Calculated properties

GAM gives tetragonal Fe3Co2(110) [P4/mmm] (slab thickness = 7.9 Å) (remark: doubtful: it includes the strain energy of another functional's geometry) a surface energy of 2.55 J/m². DFT-PBEsol gives rhombohedral FrLuS2(11-20) [R-3m] (slab thickness = 6.0 Å) a surface energy of 0.63 J/m². DFT (LDA) predicts that tetragonal Mg2ScZn(110) [P4mm] (slab thickness = 4.4 Å) (remark: doubtful: it includes the strain energy of another functional's geometry) has a surface energy of 1.02 J/m². DFT (LDA) predicts that tetragonal Ag3AsS4(100) [I-42m] (slab thickness = 8.4 Å) (remark: doubtful: it includes the strain energy of another functional's geometry) has a surface energy of 0.53 J/m². sX-LDA predicts that monoclinic Pb3S2Br2(001) [C2/m] (slab thickness = 7.6 Å) (remark: doubtful: it includes the strain energy of another functional's geometry) has a surface energy of 0.09 J/m². DFT-PBEsol gives orthorhombic VPt2Pd6(100) [Fmmm] (slab thickness = 5.8 Å) a surface energy of 2.15 J/m². MACE-MPA-0 (machine-learned potential) gives orthorhombic ScNiP(001) [Pnma] (slab thickness = 10.5 Å) a surface energy of 1.82 J/m². HSE03 predicts that tetragonal Pt4NiAg(110) [P4/mmm] (slab thickness = 5.8 Å) (remark: doubtful: it includes the strain energy of another functional's geometry) has a surface energy of 1.82 J/m². DFT (r2SCAN) predicts that orthorhombic CdS(010) [Pmmn] (slab thickness = 12.7 Å) has a surface energy of 0.30 J/m². SevenNet-l3i5 (machine-learned potential) predicts that the (10-10) surface of Sc3GaO [P63/mmc] (5.3 Å film) has a surface energy of 1.23 J/m². MACE-MPA-0 (machine-learned potential) gives orthorhombic PdZn5(010) [Amm2] (slab thickness = 7.0 Å) a surface energy of 0.89 J/m². MACE-MPA-0 (machine-learned potential) predicts that monoclinic Sn3TeSe3(001) [P21/m] (slab thickness = 11.6 Å) has a surface energy of 0.13 J/m². MACE-MPA-0 (machine-learned potential) predicts that rhombohedral Rb3K2AgSb2(10-10) [R-3m] (slab thickness = 8.7 Å) has a surface energy of 0.27 J/m². DFT-PBEsol gives V2GaC MAX phase(10-10) (slab thickness = 10.0 Å) a surface energy of 3.24 J/m². r2SCAN+rVV10 gives the (100) surface of VNi5 [Cmmm] (3.5 Å film) a surface energy of 2.99 J/m². DFT (r2SCAN) predicts that hexagonal Nb4SnC2S(11-20) [P-6m2] (slab thickness = 8.1 Å) has a surface energy of 2.11 J/m². r2SCAN+SOC predicts that monoclinic Tl5BiTe4(100) [C2/m] (slab thickness = 9.6 Å) (remark: doubtful: it includes the strain energy of another functional's geometry) has a surface energy of 0.13 J/m². MACE-MPA-0 (machine-learned potential) gives rhombohedral Ca4Ag2ZnGa(11-20) [R-3m] (slab thickness = 12.8 Å) a surface energy of 0.57 J/m². DFT (LDA) gives tetragonal ScHf4Rh5(110) [P4/mmm] (slab thickness = 6.9 Å) (remark: doubtful: it includes the strain energy of another functional's geometry) a surface energy of 2.02 J/m². DFT-PBEsol gives rhombohedral Sc2Au4ZnGa(11-20) [R-3m] (slab thickness = 11.5 Å) a surface energy of 1.14 J/m². DFT (r2SCAN) predicts that the (101) surface of Nb4GaGe [P4/mcc] (10.0 Å film) has a surface energy of 2.22 J/m². DFT (r2SCAN) predicts that rhombohedral VGaO2(11-20) [R-3m] (slab thickness = 4.1 Å) has a surface energy of 1.22 J/m². r2SCAN+rVV10 gives the (110) surface of PdNiSb [F-43m] (4.1 Å film) a surface energy of 1.41 J/m². DFT-PBEsol gives tetragonal Nb2TiMoC4(100) [I-4m2] (slab thickness = 6.6 Å) a surface energy of 1.67 J/m².